Calculated properties

RhSi [P213], added Si atom, having taken the site of one Rh, which it pushed off; r2SCAN + dilute-defect thermodynamics (remark: not checked against measurements; a host atom left its site as it relaxed; may not be converged with the cell's size); effective E_f of the defect in stoichiometric material at low T 4.92 eV
niobium trialuminide (Al3Nb) [I4/mmm], one excess Nb atom, having taken the site of one Al, which it pushed off, D022 structure; r2SCAN + dilute-defect thermodynamics (remark: not checked against measurements; may not be converged with the cell's size); effective E_f of the defect in stoichiometric material at low T 6.32 eV
Al1 Cu3 [Pmmn], one excess Al atom, having taken the site of one Cu, which it pushed off, with the a axis shorter than b; r2SCAN + dilute-defect thermodynamics (remark: not checked against measurements; a host atom left its site as it relaxed; may not be converged with the cell's size; may depend on the cell's size); effective E_f of the defect in stoichiometric material at low T 3.63 eV